Formula  Symmetry  Case  Method  Remark  Result
4H-SiC  P63mc  vacancy of C next to a vacancy of Si, on the quasi-cubic site of C and the quasi-cubic site of Si, net spin 1 μB at charge -1 and 0 μB at charge -2, in a metastable form at charge -2  DD-r2SCAN  such values missed their lab check  relaxation energy in charge state -1, from the equilibrium geometry of charge state -2 0.36 eV; Huang–Rhys factor S for relaxation in charge state -1 from the geometry of charge state -2 5.1; ħΩ (charge -1, -1/-2 configuration coordinate) 61 meV; relaxation energy in charge state -2, from the equilibrium geometry of charge state -1 0.38 eV; Huang–Rhys factor S for relaxation in charge state -2 from the geometry of charge state -1 5.3; ħΩ (charge -2, -1/-2 configuration coordinate) 65 meV
monoclinic HfO2  -  H interstitial adjacent to O-site N, on the O site with 3 Hf neighbours at a mean 2.08 Å, net spin 0 μB at charge +2 and 1 μB at charge +1  HSE  a lower electronic state was found; one charge is never the lowest (negative U); such values missed their lab check  relaxation energy in charge state +2, from the equilibrium geometry of charge state +1 2.98 eV; relaxation energy in charge state +1, from the equilibrium geometry of charge state +2 3.52 eV
beta-Si3N4  -  Si vacancy adjacent to a N vacancy, on the N site with 3 Si neighbours at a mean 1.73 Å, net spin 1 μB at charge -2 and 0 μB at charge -3  DD-r2SCAN  one charge is never the lowest (negative U); such values missed their lab check  relaxation energy in charge state -2, from the equilibrium geometry of charge state -3 0.86 eV; Huang–Rhys factor S for relaxation in charge state -2 from the geometry of charge state -3 13; ħΩ (charge -2, -2/-3 configuration coordinate) 58 meV; relaxation energy in charge state -3, from the equilibrium geometry of charge state -2 0.98 eV; Huang–Rhys factor S for relaxation in charge state -3 from the geometry of charge state -2 14; ħΩ (charge -3, -2/-3 configuration coordinate) 62 meV
Si  -  substitutional Zn adjacent to substitutional C, net spin 1 μB at charge -1 and 0 μB at charge -2  HISS  such values missed their lab check  relaxation energy in charge state -1, from the equilibrium geometry of charge state -2 0.20 eV; Huang–Rhys factor S for relaxation in charge state -1 from the geometry of charge state -2 8.3; ħΩ (charge -1, -1/-2 configuration coordinate) 24 meV; relaxation energy in charge state -2, from the equilibrium geometry of charge state -1 0.24 eV; Huang–Rhys factor S for relaxation in charge state -2 from the geometry of charge state -1 8.1; ħΩ (charge -2, -1/-2 configuration coordinate) 29 meV
InGaZnO4  P2/m  N on O's site, with its cations ordered, on the O site with 3 In + 1 Zn neighbours at a mean 2.12 Å, net spin 0 μB at charge +5 and 1 μB at charge +4  DD-r2SCAN  it has rearranged away from the named sites; an unsure charge correction; such values missed their lab check  relaxation energy in charge state +5, from the equilibrium geometry of charge state +4 1.53 eV; Huang–Rhys factor S for relaxation in charge state +5 from the geometry of charge state +4 47; ħΩ (charge +5, +5/+4 configuration coordinate) 29 meV; relaxation energy in charge state +4, from the equilibrium geometry of charge state +5 1.68 eV; Huang–Rhys factor S for relaxation in charge state +4 from the geometry of charge state +5 51; ħΩ (charge +4, +5/+4 configuration coordinate) 30 meV
monoclinic Ga2O3  -  C interstitial, net spin 0 μB at charge +4 and 1 μB at charge +3  HSE  one charge is never the lowest (negative U); such values missed their lab check  relaxation energy in charge state +4, from the equilibrium geometry of charge state +3 2.27 eV; Huang–Rhys factor S for relaxation in charge state +4 from the geometry of charge state +3 49; ħΩ (charge +4, +4/+3 configuration coordinate) 44 meV; ħΩ (charge +3, +4/+3 configuration coordinate) 47 meV
α-quartz SiO2  P3221  O-site C, net spin 1 μB at charge +1 and 2 μB at charge 0, in a metastable form at charge 0  HSE  one charge is never the lowest (negative U); such values missed their lab check  relaxation energy in charge state +1, from the equilibrium geometry of charge state 0 2.41 eV
zinc-blende SiGe  F-43m  C on Si's site next to a vacancy of Si, an ordered alloy, net spin 1 μB at charge -1 and 0 μB at charge -2  HISS  the spin is unsure; the same atoms are lower as another defect; a lower electronic state was found; such values missed their lab check  relaxation energy in charge state -1, from the equilibrium geometry of charge state -2 0.21 eV; Huang–Rhys factor S for relaxation in charge state -1 from the geometry of charge state -2 19; ħΩ (charge -1, -1/-2 configuration coordinate) 11 meV; relaxation energy in charge state -2, from the equilibrium geometry of charge state -1 0.27 eV; Huang–Rhys factor S for relaxation in charge state -2 from the geometry of charge state -1 21; ħΩ (charge -2, -1/-2 configuration coordinate) 13 meV
monoclinic ZrO2  -  Zr-site Os, net spin 0 μB at charge -2 and 1 μB at charge -3, in a metastable form at charge -2  HSE  a lower electronic state was found; one charge is never the lowest (negative U); such values missed their lab check  relaxation energy in charge state -2, from the equilibrium geometry of charge state -3 0.86 eV; Huang–Rhys factor S for relaxation in charge state -2 from the geometry of charge state -3 24; ħΩ (charge -2, -2/-3 configuration coordinate) 28 meV; relaxation energy in charge state -3, from the equilibrium geometry of charge state -2 0.96 eV; Huang–Rhys factor S for relaxation in charge state -3 from the geometry of charge state -2 23; ħΩ (charge -3, -2/-3 configuration coordinate) 34 meV
hexagonal La2O3  P-3m1  La-site Zn, net spin 3 μB at charge +2 and 2 μB at charge +1  r²SCAN  the same atoms are lower as another defect; the spin is unsure; one charge would lose its carrier to a band; from an extrapolated curve; such values missed their lab check  relaxation energy in charge state +2, from the equilibrium geometry of charge state +1 0.46 eV
α-Al2O3  R-3c  interstitial Rh, net spin 1 μB at charge 0 and 0 μB at charge -1  r²SCAN  such values missed their lab check  relaxation energy in charge state 0, from the equilibrium geometry of charge state -1 1.93 eV; relaxation energy in charge state -1, from the equilibrium geometry of charge state 0 1.87 eV
zinc-blende GaAs  F-43m  Si on Ga's site next to a vacancy of As, net spin 0 μB at charge 0 and 1 μB at charge -1  r²SCAN  the same atoms are lower as another defect; such values missed their lab check  relaxation energy in charge state 0, from the equilibrium geometry of charge state -1 0.30 eV; relaxation energy in charge state -1, from the equilibrium geometry of charge state 0 0.47 eV
ordered Hf0.5Zr0.5O2  Pc  Hf-site Y, net spin 2 μB at charge +1 and 1 μB at charge 0, in a metastable form at charge 0  r²SCAN  the same atoms are lower as another defect; one charge would lose its carrier to a band; from an extrapolated curve; such values missed their lab check  relaxation energy in charge state +1, from the equilibrium geometry of charge state 0 0.60 eV; Huang–Rhys factor S for relaxation in charge state +1 from the geometry of charge state 0 17
GaN  -  N-site Si, net spin 1 μB at charge +2 and 2 μB at charge +1, in a metastable form at charge +1  r²SCAN  it has rearranged away from the named sites; one charge is never the lowest (negative U); the same atoms are lower as another defect; a lower electronic state was found; such values missed their lab check  relaxation energy in charge state +2, from the equilibrium geometry of charge state +1 0.60 eV; Huang–Rhys factor S for relaxation in charge state +2 from the geometry of charge state +1 22; ħΩ (charge +2, +2/+1 configuration coordinate) 23 meV; relaxation energy in charge state +1, from the equilibrium geometry of charge state +2 0.68 eV; Huang–Rhys factor S for relaxation in charge state +1 from the geometry of charge state +2 23; ħΩ (charge +1, +2/+1 configuration coordinate) 25 meV